Simulation summary

compound & system & theory & remark & result \\
\hline
Ru(10-10) with 1.1 F per nm² on its terrace & etch step *RuO + *F → RuOF(g) (the Ru is an adatom, and takes F from the terrace), 0.92 nm² cell & r²SCAN+rVV10 & not checked against measurements; its electronic state is in doubt; r2SCAN+rVV10's magnetism here may be an artefact & reaction energy with the product kept adsorbed in its lowest-energy geometry found -0.39 eV \\
transformation of surface-bound Hf(NH$_{2}$)I$_{3}$ into surface-bound Hf(HI)(NH)I$_{2}$ on the hafnium/nitrogen-terminated (100) face of HfN & - & optB88-vdW//rev-vdW-DF2 & this method puts whole depositions too far uphill & ΔE$_{rxn}$ (species adsorbed separately) 2.33 eV \\
the reaction CHC(C)CHCHC* → CHCCHCHC* + C* on Al-terminated Ni2Al3(10-11) & - & optB88-vdW//rev-vdW-DF2 & not checked against measurements & ΔE$_{rxn}$ (species adsorbed separately) -0.85 eV \\
HCOOH(ads) → HCOO(ads) + H(ads) on Ir(111) at a CO precoverage of 7.8 nm⁻² & 1.03 nm² cell & optB88-vdW//rev-vdW-DF2 & not checked against measurements & ΔE$_{rxn}$ (species adsorbed separately) -0.52 eV \\
Al(CH$_{3}$)ClF(ads) → AlClF(ads) + CH$_{3}$(ads) on mixed-terminated (Al/Ru) RuAl(110) & - & RPBE//rev-vdW-DF2 & this method puts whole depositions too far uphill & ΔE$_{rxn}$ (species adsorbed separately) 0.04 eV \\
reaction NiI* → Ni* + I* on Ni/Si-terminated NiSi(010) (axes b < a < c) & - & rev-vdW-DF2 & this method puts whole depositions too far uphill & ΔE$_{rxn}$ (species adsorbed separately) 0.17 eV \\
the reaction Si2H6* → SiH3SiH2* + H* on Mo(110) precovered with 2.3 acac per nm² & 1.75 nm² cell, acac: acetylacetonate & rev-vdW-DF2 & not checked against measurements; it may split as it lands; an adsorbed state may be short-lived; the layer has a lower arrangement that the search missed & ΔE$_{rxn}$ (species adsorbed separately) -1.20 eV \\
otherwise hydrogen-covered germanium (001)-(2×1) surface & reaction SnCl3* + H* → SnCl2* + HCl(g) (elimination from an adsorbed fragment; the group's Cl leaves with the other site's H) at the two atoms of one dimer (Ge-SnCl3 and Ge-H), 2.56 nm² cell & rev-vdW-DF2//r²SCAN+rVV10 & not checked against measurements; the path's product lies well above the lowest; the surface rearranged as it relaxed & ΔE$_{rxn}$ (separated products) 1.66 eV; reaction energy to the adsorbed products, before desorption 1.47 eV; desorption energy of the gaseous product 0.18 eV \\